Simulation summary

1. BaFeRhO6 (space group P312, #149), at a pressure of 1.5 GPa: CHGNet 0.3.0 (machine-learned potential) C44 29.68 GPa, Hill-averaged Poisson ratio 0.351, aggregate compressional wave velocity VP 4.664 km/s, aggregate shear-wave velocity VS 2.232 km/s, Debye temperature from elastic constants 306.0 K
2. Cd5ZnSe3Te3 (space group P3m1, #156): Stillinger-Weber (force field) lowest zone-centre optic mode frequency (negative when imaginary) 29.73 1/cm